First-principles data

crystal & space group & case & theory & remark & result \\
\hline
ordered Hf$_{0.25}$Zr$_{0.75}$N & P$\bar{6}$m2, no. 187 & neutral N-site vacancy (next to 6 Zr), 32-atom cell, from the pure elements & r2SCAN+D3(BJ)-ATM & - & defect formation energy 3.90 eV \\
As$_4$Cu$_2$Sr$_3$Zn$_2$ & P$\bar{3}$m1, no. 164 & Ni substituting for Cu, 1 in 6 & HSE & - & substitution energy 0.41 eV \\
Ge$_2$Rh$_2$U & Cmme, no. 67 & As substituting for Ge (5-fold site), 1 in 12 & SOGGA11 & not the ground state; doubtful: it includes the strain energy of another functional's geometry & substitution energy -0.31 eV \\
(100)-oriented Ga$_4$LaTi$_2$ surface & I4/mmm, no. 139 & 10.3 Å film & r²SCAN & - & work function 4.34 eV \\
MgSc3Au2 & P4/mmm & - & GGA-PBEsol & - & lowest optical phonon at the zone centre (negative if imaginary) 50.33 cm⁻¹ \\
(001)-oriented CoPt surface & P4/nmm, no. 129 & 14.4 Å film & LDA & doubtful: it includes the strain energy of another functional's geometry & surface energy 2.41 J/m² \\
La3Rh7Au2 & C2/m & - & r²SCAN & - & density of states within about 0.4 eV of the Fermi level 0.730 states/eV per atom \\
Y4AsSb3 & Cmmm & Si substituting for As, 1 in 4 & r²SCAN & - & lattice constant a 8.672 Å; lattice constant b 12.24 Å; lattice constant c 4.316 Å; mean distance from the doped site to its 6 nearest neighbours 2.964 Å; change in volume per atom 0.115 % \\
Ca2SnGeSe4 & P2/m & neutral Se vacancy (next to 3 Ca, 1 Ge and 2 Sn), 32-atom cell, from the pure elements & r²SCAN & - & defect formation energy 2.88 eV \\
CaMgW2O8 & I-4 & - & GGA-PBEsol & doubtful: the cell is unstable against strain in DFT & bulk modulus 90 GPa \\
Na$_8$SbSe$_7$ & P$\bar{6}$m2, no. 187 & close pair & HSE & doubtful & calculated widest gap near the Fermi level 0.489 eV \\
Ag6Cu & R-3m & (11-20) surface, 4.3 Å film & HSE & doubtful: it includes the strain energy of another functional's geometry & surface energy 0.95 J/m² \\
ordered Zr$_{0.75}$Ti$_{0.25}$As & P3m1, no. 156 & - & GGA-PBEsol & - & calculated band gap 0.00 eV \\
ScInS2 & P63/mmc & (11-20) surface, 3.7 Å film & GGA-PBEsol & - & ionization potential 5.39 eV \\
aluminum chloride & R$\bar{3}$, no. 148 & isolated sheet, 1 layer & r2SCAN+D3(BJ) & - & mean electron mass 1.32 electron masses \\
(10$\bar{1}$1)-oriented Ir$_4$Ru surface & R$\bar{3}$m, no. 166 & 9.3 Å film & HSE & - & work function 5.23 eV \\
Br$_2$Cl$_2$Cs$_2$Mg & I4/mmm, no. 139 & - & MACE-MPA-0+D3(BJ) (machine-learned potential) & - & elastic constant C44 4.25 GPa; highest zone-centre vibration of the computed cell 224.3 cm⁻¹; energy of mixing from Cs2MgCl4 and Cs2MgBr4 in the I4/mmm structure -12.43 meV/atom; Poisson's ratio (Hill average) 0.311; longitudinal speed of sound in a polycrystal 2.918 km/s; transverse speed of sound in a polycrystal 1.528 km/s \\
RuPtNi3Al5 & P4mm & - & PET-OMat-S (machine-learned potential) & - & bulk modulus 169 GPa \\
(311)-oriented L12 MnNi$_3$ surface & Pm$\bar{3}$m, no. 221 & 6.3 Å film & GGA-PBEsol & - & net moment 1.33 μB per atom \\
ordered Cd$_{0.5}$Zn$_{0.5}$Te & Cm, no. 8 & Al substituting for Zn (site 3 of 4), 1 in 12 & HSE & doubtful: the cell, or its vacuum, may be too small for this result & calculated widest gap near the Fermi level 1.200 eV \\
BaNi2SnSb & P4/nmm & (100) surface, 4.5 Å film & r²SCAN & - & surface energy 0.71 J/m² \\
bismuth oxysulfide & Pnnm, no. 58 & - & HSE & - & volume 17.9 Å³ per atom \\
silver aluminum sulfide & P3m1, no. 156 & Co substituting for Ag, 1 in 9 & HSE & doubtful: it includes the strain energy of another functional's geometry & substitution energy 0.01 eV \\
AlBaHSn & - & film with its surfaces parallel to the (11$\bar{2}$0) planes, about 11 Å thick (on the ordered crystal's own axes), with I for the outermost H & LDA & - & ionization potential 4.45 eV \\